Computed values

Compound & Theory & Remark & Rate per path of descending the step by exchange (25 °C) [s⁻¹] & Rate per path of descending the step by exchange (100 °C) [s⁻¹] & Rate per path of descending the step by exchange (250 °C) [s⁻¹] & Rate per path of descending the step by exchange (400 °C) [s⁻¹] \\
\hline
single Rh adatom at a B-type step on Rh(111) & transition-state theory on PBEsol & the same calculation in r2SCAN+rVV10 missed its lab check on barriers; the prefactor is assumed, and may be tenfold off & 1.9e+07 & 2e+08 & 2.9e+09 & 1.3e+10 \\
isolated Mo adatom at the B-type step (triangular microfacet) on Ru(0001) & transition-state theory on r²SCAN+rVV10 with PBEsol's prefactor & this method missed its lab check on barriers; the slab's magnetism may be an artefact; the prefactor is assumed, and may be tenfold off & 18000 & 800000 & 6.2e+07 & 7e+08 \\
single Cu adatom at a close-packed step on Cu(100) with Al in every other edge site & transition-state theory on RPBE with r²SCAN+rVV10's prefactor & the same calculation in r2SCAN+rVV10 missed its lab check on barriers; the added element's arrangement is assumed; the prefactor is assumed, and may be tenfold off & 2900 & 200000 & 2.4e+07 & 3.4e+08 \\
a single Cu adatom at an A step (with a square microfacet) of Co(0001) & transition-state theory on RPBE & the same calculation in r2SCAN+rVV10 missed its lab check on barriers; the prefactor is assumed, and may be tenfold off & 140 & 14000 & 2.9e+06 & 5.5e+07 \\